Simulation summary

## 4H-SiC(0001) with single-bilayer steps and hydrogen passivation everywhere but the reaction site, reaction SiCl3CH3(g) → SiCl2CH3* + Cl* (dissociative adsorption) at two neighbouring atoms of a step's edge (bare C and bare C), surface supercell of 2.62 nm²
r2SCAN+rVV10 results
Si-C bond length of the newly formed bond in the product: 1.97 Å
Cl-C bond length of the newly formed bond in the product: 1.83 Å

## Si(100) (2×1) reconstructed surface with every dimer atom capped by one H, reaction Si-H* + RuCpEt(CO)2 → Si-Et* + RuH(C5H5)(CO)2 (RuCpEt(CO)2 = dicarbonyl(cyclopentadienyl)(ethyl)ruthenium), supercell area of 1.18 nm²
r2SCAN+rVV10 results
length of the new Si-C bond in the product: 1.89 Å

## amorphous SiO2 with 4.1 F per nm², etch step (*O)2SiF2 + CF2(g) → (*O)SiF2-CF2-*O (CF2 inserting into the Si-O back bond), at a site with one Si that starts bonded to F at 1.56, F at 1.58, O at 1.60 and O at 1.61 Å, whose 1.61 Å bond breaks, 1.45 nm² cell
r2SCAN+rVV10 results
remark: one patch of a glass that a learned potential made; one site of one small amorphous model; the surface is metastable, as it has a lower form
length of the newly formed Si–C bond in the product: 1.90 Å
length of the newly formed O–C bond in the product: 1.36 Å